Calculated properties

## reaction Rh(C2H4)2(Cp)* → Rh(C2H4)2* + (Cp)* on Rh(111) precovered with 5.1 O per nm², 1.57 nm² cell
rev-vdW-DF2 results
remark: this method missed its lab check on clean surfaces' barriers; any barrier to entering the layer is left out; only an estimate, as no saddle converged
energy of the activated complex relative to the reactant in the gas phase: -0.34 eV

## the reaction Ru(dmpd)2* → Ru(CH3C(CH)CHC(CH2)CH3)(dmpd)* + H* on Ru(0001) precovered with 7.5 CO per nm², 1.59 nm² cell, dmpd: 2,4-dimethylpentadienyl
RPBE//rev-vdW-DF2 results
remark: any barrier to entering the layer is left out
energy of the activated complex relative to the reactant in the gas phase: 3.69 eV

## the reaction Mo((CH3)3CN)2(N(CH3)2)2* → Mo(CH3C(CH2)(CH3)N)((CH3)3CN)(N(CH3)2)2* + H* on Mo(321) precovered with 16.2 B per nm², 1.67 nm² cell
r2SCAN+rVV10//rev-vdW-DF2 results
remark: the same calculation in rev-vdW-DF2 missed its lab check on clean surfaces' barriers; the barrier may be far too high, as the path may not begin at the reactant's lowest pose
energy of the activated complex relative to the reactant in the gas phase: -2.98 eV

## formation of Ir(CH2CHCH2)2* and CH2CHCH2* from Ir(CH2CHCH2)3* on iridium (211) precovered with CO at an areal density of 7.7 × 10¹⁴ cm⁻², 1.82 nm² cell
rev-vdW-DF2 results
remark: this method missed its lab check on clean surfaces' barriers; any barrier to entering the layer is left out
energy of the activated complex relative to the reactant in the gas phase: -2.13 eV

## reaction Ti(CH3)2Cp2* → Ti(CH3)Cp2* + CH3* on Si-terminated C54-TiSi2(111) precovered with 13.2 H per nm², 1.82 nm² cell
r2SCAN+rVV10//rev-vdW-DF2 results
remark: the same calculation in rev-vdW-DF2 missed its lab check on clean surfaces' barriers; the layer has a lower arrangement that the search missed; the surface itself rearranges; counts from the reactant's rearranged layer; the top may be too high, as its layer is in a higher form than the reactant's; the search may have missed a lower arrangement of the layer; may include a further rebuilding of the surface; any barrier to entering the layer is left out; only an estimate, as no saddle converged
energy of the activated complex relative to the reactant in the gas phase: 0.30 eV

## MoF5(ads) → MoF4(ads) + F(ads) on Mo3Si(110) (Si termination, Si precoverage 17.7 nm⁻²), 1.35 nm² cell
RPBE//rev-vdW-DF2 results
remark: the barrier may be too high, as the path starts above the reactants' lowest state; the surface itself rearranges; the search may have missed a lower arrangement of the layer; the barrier may be too low, as DFT didn't follow the whole path
energy of the activated complex relative to the reactant in the gas phase: -0.43 eV
change in apparent activation energy relative to the clean surface, both measured from the gas phase: 0.94 eV